- Wulff-shaped particle of α (corundum, R-3c) Ga2O3, at a water chemical potential of -1.5 eV relative to the isolated molecule at 0 K, considering bulk and surface energies only: LDA on r2SCAN+rVV10 geometries (remark: the same calculation in r2SCAN+rVV10 missed its lab check; probably wrong, as the bulk phases come out in the wrong order) equivalent sphere diameter above which it is more stable than the β (C2/m) phase (at that phase's density) 46 nm